DFT results

Compound & Symmetry & System & Functional & Remark & Result & measured \\
\hline
Sb$_{2}$STe$_{2}$ & R3m, rhombohedral & 2D slab, 1 layer & PBE & - & theoretical lowest direct band-gap energy E$_{dir}$ 0.896 eV & - \\
GeSi$_{2}$ & Imm2, orthorhombic & - & HSE06@PBE & - & theoretical max. energy gap near E$_{F}$ 1.183 eV; theoretical electronic gap between occupied and empty levels 1.183 eV & - \\
NiFeB$_{2}$ & Pmn2$_{1}$, orthorhombic & (100) slab, 4.6 Å film & LDA & doubtful & density of electronic states g(E) within roughly 0.2 eV on either side of the Fermi level 0.513 states/eV per atom & - \\
Cu2Sb-type manganese aluminum germanide & - & (100) slab, 3.8 Å film & optB86b-vdW & - & net spin moment 0.96 μ_B/atom & - \\
CdCa$_{3}$O$_{4}$ & P4/mmm, tetragonal & (110) slab, 9.5 Å film & PBEsol & - & theoretical energy band gap 1.91 eV & - \\
rock-salt lutetium monosulfide & Fm-3m, cubic & (110) slab, 7.5 Å film & PBEsol & - & density of electronic states g(E) within roughly 0.2 eV on either side of the Fermi level 0.444 states/eV per atom & - \\
CoIrGa6 & Pmn21 & - & PBEsol & - & average distance d$_{avg}$ from Co to the 8 nearest atoms 2.408 Å & - \\
face-centered cubic gold & - & (110) slab, 13.2 Å film & PBEsol & doubtful: it includes the strain energy of another functional's geometry & surface energy γ 1.24 J/m² & Au (Fm-3m): mean surface energy 1.4 J/m² (solid-vapor) \\
Ge$_{2}$BiSb$_{3}$Te$_{8}$ & P1, triclinic & gallium substituting for germanium (site 2 of 2), 1 in 4 & r2SCAN & doubtful: it includes the strain energy of another functional's geometry & substitutional energy -0.58 eV & - \\
Sc2GaN3 & P-1 & Hf substituting for Sc (site 3 of 3), 1 in 8 & PBE & doubtful & substitutional energy 0.18 eV & - \\
In$_{5}$PAs$_{2}$Sb$_{2}$ & Cm, monoclinic & - & PBEsol & - & lattice parameter a 14.58 Å; lattice parameter b 4.401 Å; c-axis length 10.76 Å & - \\
ZrHfGe$_{2}$S$_{2}$ & P4mm, tetragonal & neutral hafnium-site vacancy, 24-atom cell & PBE & - & density of electronic states g(E) within roughly 0.4 eV on either side of the Fermi level 0.219 states/eV per atom & - \\